Simulation summary

Task: estimate the HSE06@PBE result for a two-dimensional (2D) nanosheet of Sb4Se3Te3 (space group No. 8) (2 layers thick) (remark: doubtful).
Answer: electron affinity 4.57 eV

Q: What does DFT-r2SCAN give for the Ag3CuIn (100) surface (space group No. 62) (7.0-Å-thick slab)?
A: The calculated band gap is 0.00 eV.

Q: What does DFT-PBEsol give for the (001) surface of Cu4MnSe4 (space group I-42m) (22.2 Å film)?
A: The work function is 4.36 eV.

Q: What does PBEsol+DMFT give for BiNi2P2Sb (space group No. 4)?
A: The largest lasting moment of a d shell in the paramagnet is 0.032 μB, the largest instantaneous moment of a d shell is 1.019 μB and the mass enhancement of the quasiparticles is 1.101.